Computed values

formula  system  functional  remark  result
CH3OH(ads) → CH2OH(ads) + H(ads) on acetylacetonate-covered Ir(111) (3.1 ligands/nm²)  1.61 nm² cell, acac: acetylacetonate  harmonic transition-state theory on optB88-vdW//rev-vdW-DF2  the same calculation in rev-vdW-DF2 missed its lab check on clean surfaces' barriers; the layer has a lower arrangement that the search missed; the search may have missed a lower arrangement of the layer  log10 of the forward rate constant in s⁻¹ (200 °C) -2.9; log10 of the forward rate constant in s⁻¹ (300 °C) -0.6; log10 of the forward rate constant in s⁻¹ (400 °C) 1.0; log10 of the reaction probability per collision from the gas (300 °C, if the layer doesn't block it) -12.2
reaction Ru(acac)2(CO)2* + O* → Ru(acac)2(CO)* + CO2* on Ru(10-11)  acac: acetylacetonate  harmonic transition-state theory on r2SCAN+rVV10//rev-vdW-DF2  the same calculation in rev-vdW-DF2 missed its lab check on barriers; the barrier may be far too high, as the path may not begin at the reactant's lowest pose; only an estimate, as no saddle converged  log10 of the forward rate constant in s⁻¹ (200 °C, per site at unit coverages) -7.8; log10 of the forward rate constant in s⁻¹ (300 °C, per site at unit coverages) -4.0; log10 of the forward rate constant in s⁻¹ (400 °C, per site at unit coverages) -1.3; log10 of the backward rate constant in s⁻¹ (300 °C, per site at unit coverages) -0.5
reaction MoH2(EtCp)2* → MoH2(EtCp)* + (EtCp)* on Mo(110)  -  harmonic transition-state theory on RPBE//rev-vdW-DF2  an adsorbate's ring lies on the surface, and has nearly left its metal; it probably has a faster way to split  log10 of the forward rate constant in s⁻¹ (200 °C) 8.1; log10 of the forward rate constant in s⁻¹ (300 °C) 8.9; log10 of the forward rate constant in s⁻¹ (400 °C) 9.5
reaction CoCl2* + Si* → CoCl* + SiCl* on Si-terminated CoSi2(111) precovered with 16.1 Si per nm²  slab area 1.12 × 10⁻¹⁴ cm² per cell  harmonic transition-state theory on r2SCAN+rVV10//rev-vdW-DF2  the same calculation in rev-vdW-DF2 missed its lab check on clean surfaces' barriers; it may split as it lands; the barrier may be too low, as DFT didn't follow the whole path; DFT didn't follow the whole path  log10 of the forward rate constant in s⁻¹ (200 °C, per site at unit coverages) 7.5; log10 of the forward rate constant in s⁻¹ (300 °C, per site at unit coverages) 8.5; log10 of the forward rate constant in s⁻¹ (400 °C, per site at unit coverages) 9.1
decomposition of surface-bound CH3C(O)CHC(CH2)O to surface-bound CH3C(O)CHCCH2 and O on Si-terminated IrSi(011) (b < a < c) bearing an Si precoverage of 15.3 per nm²  slab area 1.57 × 10⁻¹⁴ cm² per cell  harmonic transition-state theory on rev-vdW-DF2  this method missed its lab check on clean surfaces' barriers; the surface itself rearranges; an adsorbed state may be short-lived; the barrier may be too high, as the path starts above the reactants' lowest state; the layer is metastable  log10 of the forward rate constant in s⁻¹ (200 °C) 1.9; log10 of the forward rate constant in s⁻¹ (300 °C) 4.0; log10 of the forward rate constant in s⁻¹ (400 °C) 5.4
reaction HfCpCl2* → HfCl2* + (Cp)* on Hf/N-terminated HfN(100)  -  harmonic transition-state theory on rev-vdW-DF2  this method missed its lab check on barriers; a much lower path may exist; DFT didn't follow the whole path  log10 of the forward rate constant in s⁻¹ (200 °C) -1.3; log10 of the forward rate constant in s⁻¹ (300 °C) 1.1; log10 of the forward rate constant in s⁻¹ (400 °C) 2.9; log10 of the backward rate constant in s⁻¹ (300 °C, per site at unit coverages) 3.5
SiHCl3* → SiHCl2* + Cl* on the Si-terminated tetragonal MoSi2(112) surface with 8.1 CO/nm² preadsorbed  slab area 1.24 × 10⁻¹⁴ cm² per cell  harmonic transition-state theory on RPBE//rev-vdW-DF2  the surface itself rearranges; the layer rearranges into a lower form than its reference; an adsorbed state may be short-lived; the layer has a lower arrangement that the search missed; the barrier may be too high, as the path starts above the reactants' lowest state; counts from the reactant's rearranged layer; the top may be too high, as its layer is in a higher form than the reactant's; may include a further rebuilding of the surface; a lower path, on which other bonds change too, may exist; may be too fast, as any rise to the separated fragments isn't counted; the reactant is unbound in this method, so this means little  log10 of the forward rate constant in s⁻¹ (200 °C) -1.6; log10 of the forward rate constant in s⁻¹ (300 °C) 0.7; log10 of the forward rate constant in s⁻¹ (400 °C) 2.4
the reaction Ru(chd)(CO)3* → Ru(CO)3* + chd* on Al-terminated RuAl(100) precovered with 1.2 chd per nm²  1.61 nm² cell, chd: 1,3-cyclohexadiene  harmonic transition-state theory on optB88-vdW//rev-vdW-DF2  the same calculation in rev-vdW-DF2 missed its lab check on clean surfaces' barriers; a lower path may have been missed; DFT didn't follow the whole path; may be too fast, as any rise to the separated fragments isn't counted  log10 of the forward rate constant in s⁻¹ (200 °C) 7.5; log10 of the forward rate constant in s⁻¹ (300 °C) 8.6; log10 of the forward rate constant in s⁻¹ (400 °C) 9.3
reaction of Al(CH3CH(CH2)CH3)3* with NiCl2* to form Al(CH3CH(CH2)CH3)3Cl* and NiCl* on Al-terminated Ni2Al3(10-11)  -  harmonic transition-state theory on RPBE//rev-vdW-DF2  the barrier may be far too high, as the path may not begin at the reactant's lowest pose; only an estimate, as no saddle converged  log10 of the forward rate constant in s⁻¹ (200 °C, per site at unit coverages) 5.2; log10 of the forward rate constant in s⁻¹ (300 °C, per site at unit coverages) 6.5; log10 of the forward rate constant in s⁻¹ (400 °C, per site at unit coverages) 7.4; log10 of the backward rate constant in s⁻¹ (300 °C, per site at unit coverages) 3.7
the reaction NH3* → NH2* + H* on Al-terminated NiAl(100)  -  harmonic transition-state theory on rev-vdW-DF2  this method missed its lab check on barriers  log10 of the forward rate constant in s⁻¹ (200 °C) 5.6; log10 of the forward rate constant in s⁻¹ (300 °C) 6.8; log10 of the forward rate constant in s⁻¹ (400 °C) 7.6; log10 of the backward rate constant in s⁻¹ (300 °C, per site at unit coverages) -2.1; log10 of the reaction probability per collision from the gas (300 °C) 0.0
SiH3Cl(ad) → SiH3(ad) + Cl(ad) on Co/Si-terminated CoSi(100) precovered with CO at 3.4 × 10¹⁴ cm⁻²  slab area 1.17 × 10⁻¹⁴ cm² per cell  harmonic transition-state theory on r2SCAN+rVV10//rev-vdW-DF2  the same calculation in rev-vdW-DF2 missed its lab check on clean surfaces' barriers; it may split as it lands; the barrier may be too high, as the path starts above the reactants' lowest state; the slab's lower magnetic state isn't used  log10 of the forward rate constant in s⁻¹ (200 °C) 7.8; log10 of the forward rate constant in s⁻¹ (300 °C) 8.7; log10 of the forward rate constant in s⁻¹ (400 °C) 9.3
reaction Rh(EtCp)(chd)* → Rh(chd)* + (EtCp)* on Rh(111) precovered with 5.7 NH per nm²  1.57 nm² cell, chd: 1,3-cyclohexadiene  harmonic transition-state theory on optB88-vdW//rev-vdW-DF2  the same calculation in rev-vdW-DF2 missed its lab check on clean surfaces' barriers; DFT didn't follow the whole path; may be too fast, as any rise to the separated fragments isn't counted  log10 of the forward rate constant in s⁻¹ (200 °C) -6.7; log10 of the forward rate constant in s⁻¹ (300 °C) -3.2; log10 of the forward rate constant in s⁻¹ (400 °C) -0.8; log10 of the reaction probability per collision from the gas (300 °C, if the layer doesn't block it) -10.9